* orthorhombic SiGe3O8 [No. 18]: LAK (remark: doubtful: it includes the strain energy of another functional's geometry) formation energy referenced to the P212121 phases of SiO2 and GeO2 11.90 meV atom⁻¹
* orthorhombic Si3GeO8 [No. 18]: HSE06 formation energy referenced to the P212121 phases of SiO2 and GeO2 7.279 meV atom⁻¹